Simulation summary

Hf4TeO10 (P-1) by HSE06 => calculated least direct gap 4.52 eV
Rh2Ti3Cl18 (I4122) by r2SCAN+U => net magnetic moment 0.00 μB per atom
Cu2Ga2GeSiS8 (C2) by HSE06 => volume 20.6 Å³ per atom
Ba2TaAs3 (Pnma) by r2SCAN+rVV10 => density 6.00 g/cm³, energy above competing phases 12 meV/atom, cohesive energy 4.76 eV/atom
ordered Cs0.5Rb0.5SnI3 (Pmn21) by r2SCAN+rVV10 => bulk modulus 15 GPa
ordered MgBe3Te1.5Se2.5 (P1) by r2SCAN+rVV10 => shear modulus 36 GPa, Young's modulus 90 GPa
Ag2SiTe2Se (Cmc21) by r2SCAN+rVV10 => volume 27.9 Å³ per atom
La2GaN3 (C2/c), (010)-oriented surface, atoms: as cut by r2SCAN+rVV10 => semilocal ionisation energy 2.47 eV, semilocal electron affinity 0.41 eV
Hf3GeO8 (P-1), point defect Cu_i by the study of a defect (r2SCAN, against HSE06's band edges) => defect's formation energy in mid-gap, under the growth that favours it 2.28 eV, mid-gap cost of interstitial Cu from its element 2.28 eV
K2MgNbO2F4 (P4/mmm) by a learned potential, on a structure that the potential relaxed and DFT didn't => volume by a learned potential, on a structure that it relaxed and DFT didn't 12.96 Å³ per atom, formation energy by a learned potential, on a structure that it relaxed and DFT didn't -3.160 eV per atom, energy above rivals by a learned potential, on a structure that it relaxed and DFT didn't 76 meV per atom
Mg6CoO7 (R-3) by r2SCAN => mean linear thermal expansion at 300 K in the full quasi-harmonic approximation by r2SCAN 11.2 10⁻⁶/K, share of the positive part of the expansion at 300 K that modes with a negative Grüneisen parameter cancel, by r2SCAN 0.00 %
Cs2CaCl4 (I4/mmm), (001) surface by r2SCAN => surface energy 0.10 J/m²
GeSi11C12 (Pm) by r2SCAN+rVV10 => net magnetic moment 0.00 μB per atom
Cs2AgTaTeS3 (Cc) by r2SCAN+rVV10 => net magnetic moment 0.00 μB per atom
Gd8AgGa7O24 (P21/c), (110)-oriented surface by r2SCAN (remark: may be polar) => surface energy 1.40 J/m²
InNbO3 (R-3) by r2SCAN+rVV10 => depth of the self-trapped electron's level 1.16 eV, electron self-trapping energy 0.49 eV